{"formula": "rutile SnO2", "sg": "P42/mnm", "case": "In on Sn's site next to Nb on Sn's site, in its lowest form at each charge", "xc": "DD-r2SCAN", "remark": "not checked against measurements", "charge-state +1 relaxation volume, Fermi level pinned to the valence band edge [Å3]": 3.3, "relaxation volume (charge state +1, electron reservoir at the CBM) [Å3]": 11.9}
{"formula": "alpha-cristobalite SiO2 (101) surface carrying 4.9 × 10¹⁴ single silanols/cm²", "case": "band of the O-H stretch of hydrogen-bonded OH bonded to Si (one mode per cell) at the reacting site before the step O-MoOCl3* + H2O → O-MoOCl2(OH)* + HCl (earlier: MoOCl4 binds at O-H and loses Cl as HCl), cell area 1.6 nm²", "xc": "r2SCAN+rVV10", "mean bond distance of the stretching bonds [Å]": 0.967, "axial component of the bond's Cartesian interatomic force constant [eV/Å²]": 46.2, "dHB(H···Cl) [Å]": 2.28}
{"formula": "InAl3As4", "sg": "P-43m", "case": "N interstitial defect, ordered alloy", "xc": "r2SCAN with HSE06 band edges", "remark": "a lower state may be missing; such peaks were too low in GaN", "luminescence peak if a centre of charge 0 captures an electron radiatively [eV]": 0.67}
{"formula": "SiH3Cl adsorbed on bare monoclinic ZrO2(-111)", "case": "coverage 0.75 per nm², reacted: split into SiH3 (on O) and Cl (on Zr), 1 Si-Cl bond opened", "xc": "r2SCAN+rVV10", "remark": "not checked against measurements; other products may be lower", "adsorption energy with surface reaction, referenced to the gas-phase molecule (exothermic negative) [eV]": -2.32}